Calculated properties

optB88-vdW predicts that a (0 1 0)-oriented InN3ScY surface in Imm2 (film 9.4 angstroms in thickness) has a CBM depth below vacuum of 2.88 eV. PBE+D3(BJ) predicts that a (1 0 0)-oriented AlGa4P5 surface in I-4m2 (film 7.7 angstroms in thickness) has a calculated band gap of 1.25 eV. DFT-PBEsol gives SSe2TeZn4 in P3m1 a cell volume per atom of 22.9 A^3/atom. PBE+D3 predicts that a (1 1 0)-oriented zinc-blende gallium monophosphide surface in F-43m (film 9.6 angstroms in thickness) (remark: doubtful: it includes the strain energy of another functional's geometry) has a γ_surf of 0.97 J m⁻². Experiment gives the (110) surface of GaP (F-43m) a surface energy of 1.9 J/m² (zinc-blende, (110) face). PBE+D4 predicts that the (100) surface of In2GaNAs2 in Imm2 (3.8 Å film) has a VBM depth below vacuum of 5.30 eV. SevenNet-l3i5+D3(BJ) (machine-learned potential) gives silicon(IV) selenide in I-42d an isotropic shear modulus μ (Hill approximation) of 17.41 GPa, a Hill-averaged Young's modulus of 42.62 GPa, an elastic constant C11 of 45.29 GPa, an elastic constant C12 of 5.34 GPa, an elastic constant C13 of 23.33 GPa and an elastic constant C33 of 43.00 GPa. DFT (LDA) predicts that CuNi2Sn in Cmcm has a DOS near E_F (about ±0.2 eV) of 0.571 states/eV per atom. DFT-PBE gives a (1 1 0)-oriented CoMnNi2 surface in Pmmm (film 4.1 angstroms in thickness) (remark: doubtful) a DOS near E_F (about ±0.2 eV) of 1.288 states/eV per atom and a spin polarization around the Fermi energy of -64.54 %.